With LDA, we obtain for Al4PAs3 [P-4m2] a formation energy from the elements of -0.51 eV per atom. With r²SCAN+SOC, we obtain for Al$_5$N$_2$P$_3$ [R3m, no. 160] a formation energy from the elements of -0.74 eV per atom.